formula & case & theory & remark & result \\
\hline
amorphous Ga-Zn mixed oxide with a molar Ga-to-Zn ratio of 1:2 & Zn atom (bonded to 4 O; 3.81 Å from the defect) at interstitial H (charge -1; as H on metal; nearest metals Zn at 1.6 Å, Zn at 1.7 Å, Zn at 2.0 Å, Zn at 2.7 Å and Zn at 3.4 Å) & LAK on r²SCAN geometries & such values missed their lab check; a learned potential made the glass; usually not the lowest form at this charge & C_Q(⁶⁷Zn) -7.8 MHz \\
amorphous In-Zn mixed oxide with a molar In-to-Zn ratio of 1:5 & Zn atom (neighbours O at 1.95, 2.02 and 2.05 Å; H at 1.62 Å; nearest metal Zn at 3.09 Å; 1.62 Å from the defect) at two interstitial H from a split H2 (charge 0; as one H on metal and a hydroxyl; the metals nearest to either H are Zn at 1.6 Å, Zn at 2.4 Å, Zn at 2.5 Å, In at 2.6 Å and In at 2.7 Å) & HSE06 on r²SCAN geometries & such values missed their lab check; a learned potential made the glass; includes a lasting rearrangement of the glass & C_Q(⁶⁷Zn) -24.4 MHz; EFG asymmetry parameter η 0.82 \\
amorphous Ga-Zn mixed oxide with a molar Ga-to-Zn ratio of 1:5 & Zn atom (bonded to 3 O; 3.47 Å from the defect) at interstitial H (charge -1; as H on metal; nearest metals Zn at 1.7 Å, Zn at 1.8 Å, Zn at 2.8 Å, Zn at 3.3 Å and Zn at 3.4 Å) & HSE06 on r²SCAN geometries & such values missed their lab check; a learned potential made the glass; usually not the lowest form at this charge & C_Q(⁶⁷Zn) 48.8 MHz \\
amorphous Ga-Zn mixed oxide with a molar Ga-to-Zn ratio of 1:1 & Zn atom (bonded to 3 O and 1 H; to 4 O without the defect; 1.73 Å from the defect) at an O vacancy holding one H (charge +1; as H on metal; the missing O was bonded to 2 Ga and 1 Zn; nearest metals Ga at 1.6 Å, Ga at 2.0 Å, Zn at 2.5 Å, Zn at 3.1 Å and Zn at 3.3 Å) & LAK on r²SCAN geometries & such values missed their lab check; a learned potential made the glass & C_Q(⁶⁷Zn) -20.5 MHz \\
amorphous In-Zn mixed oxide with a molar In-to-Zn ratio of 1:2 & Zn atom (bonded to 4 O; 2.65 Å from the defect) at interstitial H (charge -1; as a hydroxyl; nearest metals Zn at 2.5 Å, Zn at 2.6 Å, Zn at 2.7 Å, Zn at 2.8 Å and Zn at 2.9 Å) & r2SCAN meta-GGA & such values missed their lab check; a learned potential made the glass; it may ionize in a larger cell; metals trap two of the electrons, and in HSE06 such forms are almost never as stable as charge +1; includes a lasting rearrangement of the glass & C_Q(⁶⁷Zn) 26.8 MHz; EFG asymmetry parameter η 0.46 \\
amorphous In-Ga-Zn oxide (In:Ga:Zn = 2:1:3) & Zn atom (bonded to 4 O; 3.17 Å from the defect) at an O vacancy holding one H (charge -1; as H on metal; the missing O was bonded to 1 In and 3 Zn; nearest metals Zn at 2.0 Å, Zn at 2.2 Å, In at 2.2 Å, Zn at 2.4 Å and Zn at 3.2 Å) & r2SCAN meta-GGA & such values missed their lab check; a learned potential made the glass; it may ionize in a larger cell; metals trap two of the electrons, and in HSE06 such forms are almost never as stable as charge +1 & C_Q(⁶⁷Zn) 16.8 MHz; EFG asymmetry parameter η 0.20 \\
a-InGaZnO (In:Ga:Zn = 4:2:3) & Zn atom (bonded to 4 O; to 5 O without the defect; 3.50 Å from the defect) at an O vacancy with one H 2.8 Å away (charge -1; as H on metal; the missing O was bonded to 3 In; the metals nearest to the vacant site are In at 1.9 Å, In at 2.0 Å, In at 2.5 Å, In at 3.1 Å and In at 3.2 Å) & r2SCAN meta-GGA & such values missed their lab check; a learned potential made the glass; metals trap two of the electrons, and in HSE06 such forms are almost never as stable as charge +1; the sign means little, as η is near 1 & C_Q(⁶⁷Zn) -13.6 MHz; EFG asymmetry parameter η 0.93 \\
a-InGaZnO (In:Ga:Zn = 1:3:6) & Zn atom (bonded to 4 O; 3.31 Å from the defect) at interstitial H (charge -1; as H on metal; nearest metals Zn at 1.6 Å, Zn at 1.9 Å, Zn at 2.7 Å, Ga at 2.9 Å and Zn at 3.3 Å) & HSE06 on r²SCAN geometries & such values missed their lab check; a learned potential made the glass; usually not the lowest form at this charge; includes a lasting rearrangement of the glass & C_Q(⁶⁷Zn) 42.1 MHz \\
amorphous InGaZnO$_{4}$ with a low mass density of 5.24 g cm⁻³ & Zn atom (neighbours O at 1.86 and 1.97 Å; H at 1.57 Å; nearest metal Ga at 2.99 Å; 1.57 Å from the defect) at an O vacancy with one H 3.7 Å away (charge -1; as H on metal; the missing O was bonded to 1 In and 2 Zn; the metals nearest to the vacant site are In at 1.7 Å, Zn at 1.8 Å, Zn at 1.9 Å, Zn at 2.5 Å and Zn at 3.2 Å) & LAK on r²SCAN geometries & such values missed their lab check; a learned potential made the glass; metals trap two of the electrons, and in HSE06 such forms are almost never as stable as charge +1 & C_Q(⁶⁷Zn) 52.3 MHz; EFG asymmetry parameter η 0.52 \\